Computed values

- triclinic Al1 B1 Ga2 N8 Zn6 (space group P1, no. 1): PET-OMAD-S+D3(BJ) (machine-learned potential) volume 12.9 Å³/atom
- orthorhombic Al3 As1 P2 (space group Imm2, no. 44): SevenNet-0 (machine-learned potential) volume 21.7 Å³/atom
- Pd2Ni3 (space group C2/m), (100) surface, 11.0 Å film: GGA-PBEsol surface energy 2.24 J/m2
- TiWSe4 (space group P-6m2): GFN1-xTB (tight binding) calculated band gap 0.00 eV
- r-boron nitride, isolated sheet, 2 layers: r2SCAN+rVV10 (remark: doubtful) electron affinity 0.93 eV; vs experiment: BN (cubic, F-43m): electron affinity = -0.3 eV
- cubic Cd1 In4 Mg1 O8 (space group F-43m, no. 216): GGA-PBEsol shear modulus (Hill average) 48.08 GPa, Young's modulus (Hill average) 129.5 GPa, highest zone-centre vibration of the computed cell 610.1 cm⁻¹, Poisson's ratio (Hill average) 0.347, longitudinal speed of sound in a polycrystal 5.706 km/s, transverse speed of sound in a polycrystal 2.763 km/s
- orthorhombic N3 Ti2 Zr1 (space group Immm, no. 71), (001)-oriented surface, 9.2 Å film: r²SCAN mean distance to the nearest neighbour 2.100 Å, distance between the film's outermost nuclei 7.701 Å, shortest distance between two atoms 2.034 Å
- TaMoC2 (space group P-6m2), neutral H interstitial, 36-atom cell: r²SCAN density of states within about 0.4 eV of the Fermi level 0.436 states/eV per atom
- orthorhombic Mo1 Nb1 S8 Ta1 V1 (space group Pmmm, no. 47): SevenNet-l3i5 (machine-learned potential) volume 19.4 Å³/atom
- Be5Fe2Al4 (space group C2/m), Zn substituting for Be (site 3 of 3), 1 in 15: LDA density of states within about 0.4 eV of the Fermi level 0.374 states/eV per atom
- orthorhombic Co1 Cu4 Ir1 Mo1 W1 (space group Amm2, no. 38): r²SCAN density 12.61 g/cm³, mean distance to the nearest neighbour 2.486 Å, lattice constant a 4.266 Å, lattice constant b 5.212 Å, lattice constant c 9.300 Å, mean distance from Co to its 12 nearest neighbours 2.631 Å
- trigonal Hf1 Mo1 N3 Zr1 (space group P3m1, no. 156), neutral Zr monovacancy (site 1 of 2), 48-atom cell, from the pure elements: PET-OMAD-S (machine-learned potential) defect formation energy 3.01 eV